Formula; Theory; Remark; Activation barrier from the separately adsorbed reactants [eV]
surface step CH₂C(O)O* + O* → CHC(O)O* + OH* on the (321) face of molybdenum; rev-vdW-DF2; this method missed its lab check; 1.25
reaction (MeCp)* + O* → cyclo[C(CH2)CHCHCHCH]* + OH* on Pt(111); RPBE//rev-vdW-DF2; the barrier may be too low, as DFT didn't follow the whole path; 0.89
the reaction CH2CH(CH)O* + O* → CHCH(CH)O* + OH* on Ir(211); r²SCAN+rVV10//rev-vdW-DF2; the same calculation in rev-vdW-DF2 missed its lab check; 1.69
HCl(ads) + O(ads) → OH(ads) + Cl(ads) on Ni/Si-terminated NiSi(111); rev-vdW-DF2; "this method missed its lab check; the top lies below the separated reactants or products"; -0.01
the reaction MoO(OH)* + H* → MoO* + H2O* on Mo/Si-terminated tetragonal MoSi2(110); r²SCAN+rVV10//rev-vdW-DF2; "the same calculation in rev-vdW-DF2 missed its lab check; the saddle is only one stage's, and another may be higher; DFT didn't follow the whole path"; 1.94
reaction H₂O* + Cl* → HCl* + OH* on Si-terminated Mo₃Si(110); RPBE//rev-vdW-DF2; -; 0.61
surface step CH₂C(CH)O* + O* → CHC(CH)O* + OH* on the (101̄5) face of ruthenium; rev-vdW-DF2; this method missed its lab check; 1.66
reaction Si₃H₈* + Cl* → SiH₃SiH₂SiH₂* + HCl* on Si-terminated NiSi₂(111); RPBE//rev-vdW-DF2; -; 1.59